When the (210) surface of cubic perovskite SrCoO3 (Pm-3m) (ending in half a plane of SrO over CoO2) is calculated with DFT-r2SCAN, the vacuum work function is 5.0 eV.

We ran DFT-HSE06 on the (10-11) surface of NaNbN2 (R-3m) (ending in half a plane of Na over N, from the bulk band edges) and found that its E$_{vac}$ − E$_{VBM}$ is 4.0 eV.